Simulation summary

r2SCAN+rVV10 predicts that the etch step *PtF5 + *F → PtF6(g) (the Pt is an adatom, and takes F from the terrace) on Pt(111) with 0.9 F per nm² on its terrace (1.07 nm² cell) (remark: its electronic state is in doubt; other bonds change too) has a Pt-F distance at the transition state (a bond that the reaction forms) of 2.55 Å, a Pt-F distance at the transition state (a bond that the reaction breaks) of 1.97 Å and a lower bound on the transition state's imaginary frequency of 174 cm-1.